Calculated properties

formula, symmetry, theory, remark, formation energy per atom [eV atom⁻¹]
Nb2PtPd3, Pmm2, vdW-DF-cx, doubtful: it includes the strain energy of another functional's geometry, -0.53
TiAgPtAl, #119, r2SCAN+rVV10, -, -0.62